Computed values

film of Nb3Ge on 6H-SiC(000-1) by r2SCAN with HSE06 band edges (remark: this method failed its lab check) => electron barrier height 1.30 eV, hole barrier height 1.61 eV
ScB2(11-20) (P6/mmm)/AlGaN2(100) (Pmc21) [wurtzite (11-20)] by r2SCAN+rVV10 (remark: this method failed a lab check: work of separation) => separation work 2.93 J/m^2
In(101)/ML MoSSe (Se side down) contact by r2SCAN+rVV10 with HSE06 band edges (remark: this method failed a lab check: a barrier's change between two contacts, against spectra) => electron barrier height 0.539 eV, hole barrier height 1.409 eV
film of PbBr2(100) (Pnma) on Rb2PtCl6(110) (Fm-3m) by r2SCAN+rVV10 with HSE06 band edges => VBM of PbBr2 relative to Rb2PtCl6 0.83 eV
GaAs–In0.3125Al0.6875As0.6875P0.3125 heterointerface, (001) orientation, at the in-plane lattice constant of GaAs by HSE06 + SOC => CBM of In0.3125Al0.6875As0.6875P0.3125 relative to GaAs 0.185 eV, VBM of GaAs relative to In0.3125Al0.6875As0.6875P0.3125 0.410 eV, computed energy gap of GaAs 1.304 eV, computed energy gap of In0.3125Al0.6875As0.6875P0.3125 1.899 eV
MnPt(110) (P4/mmm)/CaAgP(10-10) (P-62m) by r2SCAN+rVV10 (remark: this method failed a lab check: work of separation) => separation work 2.67 J/m^2
Yb3Si5(10-10) (P-62m)/Cu2CdSiSe4(010) (Pmn21) by r2SCAN+rVV10 => d_min (film–substrate) 2.24 Å, interface dipole -0.56 eV
a-Al2Hf2O7–GaSb interface by dielectric-dependent PBE0 (remark: a learned potential made the glass; this method failed its lab check) => computed insulator band gap 6.642 eV
film of Co2B on GaN(0001) by r²SCAN => interfacial energy σ 2.47 J/m^2
BN(110) (F-43m)/CoSi2(110) (Fm-3m) by r2SCAN+rVV10 (remark: an idealized interface; this method failed its lab check) => high-frequency (clamped-ion) inverse interface capacitance -1.4 m²/F, added EOT (electronic response only) -0.5 Å
a-B0.6Si0.4O1.03N0.44–4H-SiC interface by dielectric-dependent PBE0 (remark: a learned potential made the glass) => computed insulator band gap 7.866 eV
BaGe0.75Hf0.25O3–Ag0.5Na0.5NbO3 heterointerface, (001) orientation, at the in-plane lattice constant of BaGe0.75Hf0.25O3 by a dielectric-dependent hybrid + SOC (remark: this method failed a lab check: barrier for electrons) => CBM of Ag0.5Na0.5NbO3 relative to BaGe0.75Hf0.25O3 -0.571 eV
film of ScAs on Ge(001) by r²SCAN => interfacial energy σ 0.99 J/m^2
film of MgIn on 4H-SiC(000-1) by r²SCAN => interfacial energy σ 1.38 J/m^2
O interstitial at the Y3Si5(0001)/Si(111) interface, 1.3×10¹⁴ per cm² by r²SCAN (remark: another sort of site lies lower; an idealized interface; this method failed its lab check) => E_seg (from bulk Si) -1.57 eV, ΔE_seg (Y3Si5 bulk → interface) -1.02 eV, ΔE for impurity transfer (bulk Si → bulk Y3Si5) -0.55 eV, change in n-type Schottky barrier height (doped − undoped) 0.09 eV
VH2(111) (Fm-3m)/CdAs2(100) (I4122) by r2SCAN+rVV10 => d_min (film–substrate) 2.10 Å, interface dipole -0.11 eV
Si(001)/MoSi2(110) heterointerface with Bi atoms occupying Si sites, 1.12×10¹⁴ per cm² by r²SCAN (remark: a nearly equal site gives another shift; an idealized interface; this method failed its lab check) => electron barrier height 0.52 eV, p-type SBH 0.26 eV
LaSn3(111) (Pm-3m)/Sb2Te3(0001) (R-3m) by r2SCAN+rVV10 (remark: this method failed a lab check: work of separation) => separation work 0.52 J/m^2
TaSi2 on Si(110), with segregated Pt by r2SCAN with HSE06 band edges (remark: this method failed its lab check) => electron barrier height 0.64 eV, hole barrier height 0.48 eV
La2O2S(0001) (P-3m1)/Y2O3(110) (Ia-3) by r2SCAN+rVV10 => separation work 1.22 J/m^2, d_min (film–substrate) 2.19 Å, interface dipole 0.60 eV
Cu on InP(001) by r2SCAN with HSE06 band edges (remark: this method failed a lab check: a barrier's change between two contacts on one III–V crystal; this method failed a lab check: a barrier's change between two nitrides or other such compounds on Si or Ge) => electron barrier height 0.32 eV, hole barrier height 1.01 eV; vs experimental value: Cu on InP: Schottky barrier for electrons 0.42 eV (single crystal, (110) face, n-type, clean UHV-cleaved surface, I-V), Schottky barrier for holes 0.85 eV ((110) face, 300 K, p-type, chemically etched surface, I-V)
Ti(0001) (P63/mmc) on top of InP(110) (F-43m) by r2SCAN+rVV10 with HSE06 band edges (remark: this method failed a lab check: a barrier's change between two metals on one substrate) => electron barrier height 0.14 eV, hole barrier height 1.24 eV; vs experimental value: Ti on InP: Schottky barrier for electrons 0.51 eV ((100) face, 300 K, n-type, chemically etched surface, Au/Ti contact, I-V), Schottky barrier for holes 0.74 eV (p-type)
Ta2C(01-11) (P-3m1)/As2SO6(001) (P21212) by r2SCAN+rVV10 (remark: this method failed a lab check: work of separation) => separation work 1.31 J/m^2
film of Zr5Si3 on Si(001), with P segregated at the interface by r2SCAN with HSE06 band edges (remark: this method failed its lab check) => electron barrier height 0.29 eV, hole barrier height 0.83 eV